Calculated properties

Li2TaNbO6 (R-3, No. 148), W_{Ta} center, 1/4 substitution | optB88-vdW (remark: doubtful) | total spin magnetic moment of the cell: 0.218 μ_B | maximum atom-resolved spin moment: 0.055 μ_B
ilmenite-type magnesium metastannate (R-3, No. 148), Al_{Sn} center, with 25% aluminum | r2SCAN+D3(BJ)-ATM | total spin magnetic moment of the cell: 1 μ_B | maximum atom-resolved spin moment: 0.172 μ_B
TiNbCo4 (F-43m, No. 216), neutral H_{i} center, supercell size: 24 atoms | r2SCAN meta-GGA (remark: doubtful) | total spin magnetic moment of the cell: 21.69 μ_B
TiSn2S5Se (P3m1), As substituting for S (site 2 of 5), 1 in 20 | DFT (PBEsol) (remark: doubtful: the moment doesn't fit the electron count, so bands are partly filled on this k-mesh) | total spin magnetic moment of the cell: 0.746 μ_B | maximum atom-resolved spin moment: 0.160 μ_B
silicon carbide (P3m1, No. 156), N_{C} center (site 3 of 5), 1/20 substitution | PBEsol+D3(BJ) (remark: doubtful) | total spin magnetic moment of the cell: 0.002 μ_B | maximum atom-resolved spin moment: 0.000 μ_B
LuGa2AlO6 (R3, No. 146), Zn_{Al} center, 1/4 substitution | PBE+D3(BJ) | total spin magnetic moment of the cell: 1 μ_B | maximum atom-resolved spin moment: 0.111 μ_B
ordered AlSe0.5S0.5 (R3m, No. 160), P_{S} center (site 1 of 2), 1/8 substitution | PBE+D3(BJ) (remark: doubtful: the moment doesn't fit the electron count, so bands are partly filled on this k-mesh) | total spin magnetic moment of the cell: 0.790 μ_B | maximum atom-resolved spin moment: 0.146 μ_B
InAlPAs (Pm, No. 6), Sn_{As} center (site 2 of 3), 1/6 substitution | DFT (PBEsol) (remark: doubtful) | total spin magnetic moment of the cell: 0.268 μ_B | maximum atom-resolved spin moment: 0.064 μ_B
TiPBr (P3m1, No. 156), neutral Ti_{P} center, supercell size: 27 atoms | PBE+D3(BJ) (remark: doubtful) | total spin magnetic moment of the cell: 0.406 μ_B | maximum atom-resolved spin moment: 0.100 μ_B
manganese metavanadate (C2/m, No. 12), neutral Vac_{O} center (site 3 of 3), supercell size: 27 atoms | PBEsol+U | total spin magnetic moment of the cell: 15 μ_B | maximum atom-resolved spin moment: 4.514 μ_B
2H-cuprous aluminate, neutral F_{i} center, supercell size: 32 atoms | PBE+D4 | total spin magnetic moment of the cell: 1 μ_B | maximum atom-resolved spin moment: 0.248 μ_B
Rb2ZnNiCl6 (P-3, No. 147), Cs_{Rb} center, 1/6 substitution | DFT (PBEsol) | total spin magnetic moment of the cell: 6 μ_B | maximum atom-resolved spin moment: 1.417 μ_B
In3GaSe4 (P3m1), neutral Ga vacancy, 32-atom cell | PBE+D3(BJ) (remark: doubtful: the moment doesn't fit the electron count, so bands are partly filled on this k-mesh) | total spin magnetic moment of the cell: 0.771 μ_B | maximum atom-resolved spin moment: 0.049 μ_B
HfO2 (P21212), N substituting for O (site 3 of 3), 12.5% N | DFT (PBE) | total spin magnetic moment of the cell: 1 μ_B | maximum atom-resolved spin moment: 0.846 μ_B
Al7P3As2Sb2 (R3m, No. 160), neutral V_{Sb} center (site 1 of 2), supercell size: 56 atoms | r2SCAN meta-GGA (remark: doubtful) | total spin magnetic moment of the cell: 1 μ_B
inverse spinel cadmium stannate (Imma, No. 74), P_{O} center (next to 3 Cd and 1 Sn), 1/16 substitution | DFT (PBE) (remark: doubtful) | total spin magnetic moment of the cell: 0.222 μ_B | maximum atom-resolved spin moment: 0.068 μ_B
CeNiAs (P63/mmc), neutral Ce vacancy, 24-atom cell | r2SCAN meta-GGA | total spin magnetic moment of the cell: 4.791 μ_B | maximum atom-resolved spin moment: 0.766 μ_B
ordered Ge0.5Si0.5O2 (Pmn2_1, No. 31), N_{O} center (next to 1 Ge and 2 Si), with 6.25% nitrogen | DFT-LDA | total spin magnetic moment of the cell: 1 μ_B | maximum atom-resolved spin moment: 0.293 μ_B
delafossite CuRhO2 (R-3m, No. 166), Pd_{Rh} center, with 14.3% palladium | r2SCAN meta-GGA (remark: doubtful) | total spin magnetic moment of the cell: 1 μ_B | maximum atom-resolved spin moment: 0.668 μ_B
rutile SnO2 (P42/mnm), neutral Sn vacancy, 24-atom cell | RPBE | total spin magnetic moment of the cell: 4 μ_B | maximum atom-resolved spin moment: 0.651 μ_B
GaAlO3 (Cm, No. 8), P_{O} center (next to 1 Al and 2 Ga), with 5.56% phosphorus | DFT (PBEsol) | total spin magnetic moment of the cell: 1 μ_B | maximum atom-resolved spin moment: 0.320 μ_B
scandia (R-3c, No. 167), Pb_{Sc} center, with 3.57% lead | r2SCAN meta-GGA | total spin magnetic moment of the cell: 1 μ_B | maximum atom-resolved spin moment: 0.151 μ_B
Sn2Ge3SiN8 (Cm, No. 8), neutral V_{Sn} center (4-fold site), supercell size: 28 atoms | r2SCAN+D3(BJ) | total spin magnetic moment of the cell: 4 μ_B | maximum atom-resolved spin moment: 0.635 μ_B
CrFeO3 (R-3), neutral Fe-on-Cr antisite, 40-atom cell | r2SCAN meta-GGA | total spin magnetic moment of the cell: 14 μ_B | maximum atom-resolved spin moment: 3.779 μ_B
strontium selenide (I4/mmm, No. 139), La_{Sr} center, +3% biaxial strain in the (001) plane, 1/16 doping | DFT (PBEsol) (remark: doubtful) | total spin magnetic moment of the cell: 0.254 μ_B | maximum atom-resolved spin moment: 0.025 μ_B
Cs2HfCl6 (Fm-3m), neutral Cs vacancy, 36-atom cell | DFT (PBEsol) | total spin magnetic moment of the cell: 0.994 μ_B | maximum atom-resolved spin moment: 0.020 μ_B
β-tin nitride (P6_3/m, No. 176), Ge_{N} center (site 1 of 2), 1/16 substitution | r2SCANh (remark: doubtful) | total spin magnetic moment of the cell: 0.250 μ_B | maximum atom-resolved spin moment: 0.020 μ_B
Rb2MnTe2 (C2/c, No. 15), neutral V_{Mn} center, supercell size: 30 atoms | DFT (PBEsol) | total spin magnetic moment of the cell: 23 μ_B | maximum atom-resolved spin moment: 4.078 μ_B
GeSi2N4 (Pm), neutral N vacancy (site 6 of 8), 28-atom cell | DFT (PBEsol) (remark: doubtful) | total spin magnetic moment of the cell: 0.403 μ_B | maximum atom-resolved spin moment: 0.053 μ_B
Pb2ZrTiO6 (P4mm), F substituting for O (next to 1 Zr), 1 in 24 | DFT (PBE) (remark: doubtful: the moment doesn't fit the electron count, so bands are partly filled on this k-mesh) | total spin magnetic moment of the cell: 0.704 μ_B | maximum atom-resolved spin moment: 0.146 μ_B
ZnAl6SiN8 (Pm, No. 6), neutral V_{Al} center (site 1 of 4), supercell size: 32 atoms | DFT (PBE) | total spin magnetic moment of the cell: 3 μ_B | maximum atom-resolved spin moment: 0.531 μ_B
Na2LiRh3O6 (C2/m, No. 12), P_{O} center (site 2 of 2), 1/18 substitution | PBE+rVV10L | total spin magnetic moment of the cell: 0.987 μ_B | maximum atom-resolved spin moment: 0.150 μ_B